DFT results

HSE06 ΔSCF on r²SCAN geometries run on aluminum nitride, H-H pair (H_i–H_i), charge 0, atom: Al with 1 H at 1.85 Å and 4 N at 1.88 to 1.93 Å, 1.8 Å from the defect (remark: such values missed their lab check, which had only other elements) finished: core-level Al 2p binding-energy shift (relative to the perfect crystal) = 0.19 eV
r²SCAN ΔSCF run on alpha-aluminium oxide, Cl-Cl pair (Cl_O–Cl_O), charge 0, atom: Al with 4 O at 1.78 to 1.93 Å and 2 Cl at 2.28 to 2.30 Å, 2.3 Å from the defect (remark: such values missed their lab check, which had only other elements; less sure, as charge may have moved towards the hole) finished: core-level Al 2p binding-energy shift (relative to the perfect crystal) = 0.18 eV, final-state (screening) part of the Al 2p shift (relative to the perfect crystal) = -0.16 eV